Computed values

The (10-11) surface of La5Si3O13 [P63/m] (ending in half a plane of O over La, O, half a plane of O and LaSiO) was studied in DFT (r2SCAN), where its E_surf equals 0.8 J/m^2.
The (0001) surface of Ba2N [R-3m] (ending in Ba over N) was studied in r²SCAN+rVV10, where its E_surf equals 0.4 J/m^2.
Within DFT (r2SCAN), the (110) surface of calcium pyrotantalate (Ca2Ta2O7) [Fd-3m] (terminated by half a layer of O over half a layer of CaTa, half a layer of O and CaTaO3) is found to have an E_surf of 1.4 J/m^2.
the (110) VZnO3 surface [Cmcm] (terminated by Zn over 3 O) was studied in r²SCAN+U, where its E_surf equals 0.7 J/m^2.
the (100) AlIrTiMg surface [F-43m] (terminated by half a layer of TiAl over MgIr) was studied in DFT (r2SCAN), where its E_surf equals 2.0 J/m^2.
Within r²SCAN+rVV10, the (001) surface of PtGeSeS2 [C2/m] (ending in S over Ge) is found to have an E_surf of 0.2 J/m^2.
The (001) surface of ε-Cu3Sb [Pmmn] (ending in Sb over Cu) was studied in DFT (r2SCAN), where its E_surf equals 0.3 J/m^2.
Within DFT (r2SCAN), the (001) Ru2Lu5O12 surface [C2/m] (terminated by half a layer of Ru over 2 O) is found to have an E_surf of 1.5 J/m^2.
The (021) surface of HfAu3 [Pmmn] (ending in HfAu3 over HfAu3) was studied in DFT (r2SCAN), where its E_surf equals 1.2 J/m^2.
the (100) Sn3IrBa surface [I4mm] (terminated by Sn3IrBa over Sn3IrBa) was studied in DFT (r2SCAN), where its E_surf equals 0.8 J/m^2.
Within r²SCAN+rVV10, the (10-14) surface of Ba2TeSe [R-3m] (ending in Ba2TeSe over Ba2TeSe) is found to have an E_surf of 0.4 J/m^2.
the (100) MgCs2Cl4 surface [Pnma] (terminated by Cs over 2 Cl, Cl, Mg and Cs) was studied in r²SCAN+rVV10, where its E_surf equals 0.3 J/m^2.